Computed values

Pb3 S1 Zr5 in No. 193, point defect P_S, 1 in 4; r²SCAN; density of states within about 0.4 eV of the Fermi energy: 0.503 states/eV per atom
Al8 Cu1 Mo1 Ta1 in No. 8, point defect Mo_Al^× (next to 7 Al, 3 Cu and 2 Mo), 33-atom cell; r²SCAN; density of states within about 0.4 eV of the Fermi energy: 0.318 states/eV per atom